First-principles data

- wurtzite GaN [#186], Sc incorporated on the Ga sublattice paired with a Ga monovacancy, net spin 1 μB at charge -2 and 0 μB at charge -3: HSE06 + one-dimensional multiphonon theory (remark: the carrier changes its orbital on the way; such values missed their lab check badly, and real capture can be far faster) direct multiphonon electron capture cross-section at 300 K, charge state -2 1.7e-20 cm², direct multiphonon electron capture cross-section at 150 K, charge state -2 1.5e-21 cm², direct multiphonon electron capture cross-section at 450 K, charge state -2 5.8e-20 cm², direct multiphonon electron capture coefficient at 300 K for the defect in charge state -2 4.4e-13 cm³/s, Eσ for electron capture near 300 K, initial charge state q = -2 0.08 eV
- 4H-SiC [P63mc], vacancy of C next to a vacancy of Si, on the hexagonal site of Si and the quasi-cubic site of C, net spin 2 μB at charge 0 and 1 μB at charge -1, in a metastable form at charge -1: r2SCAN + one-dimensional multiphonon theory with HSE06 coupling (remark: the spin is unsure; from an extrapolated curve; other routes probably dominate; such values missed their lab check badly, and real capture can be far faster) direct multiphonon electron capture cross-section at 300 K, charge state 0 1.9e-18 cm²
- diamond cubic Si [Fd-3m], Te on Si's site next to a vacancy of Si, net spin 1 μB at charge -1 and 0 μB at charge -2: HSE06 + one-dimensional multiphonon theory (remark: it has rearranged away from the named sites; one vibration describes it poorly; depends on where the coupling is taken; such values missed their lab check badly, and real capture can be far faster) direct multiphonon electron capture cross-section at 300 K, charge state -1 1.1e-19 cm², direct multiphonon electron capture cross-section at 150 K, charge state -1 5e-21 cm², direct multiphonon electron capture cross-section at 450 K, charge state -1 3.1e-19 cm², direct multiphonon electron capture coefficient at 300 K for the defect in charge state -1 2.3e-12 cm³/s, Eσ for electron capture near 300 K, initial charge state q = -1 0.08 eV
- baddeleyite-type HfO2, F incorporated on the O sublattice paired with interstitial H, on the O site with 3 Hf neighbours at a mean 2.08 Å, net spin 0 μB at charge +2 and 1 μB at charge +1: r2SCAN + one-dimensional multiphonon theory with HSE06 coupling (remark: one charge is never the lowest (negative U); the pair isn't bound at some charges; from an extrapolated curve; near or past the s-wave limit, so it only shows fast capture; such values missed their lab check badly, and real capture can be far faster) direct multiphonon electron capture cross-section at 300 K, charge state +2 1.8e-13 cm²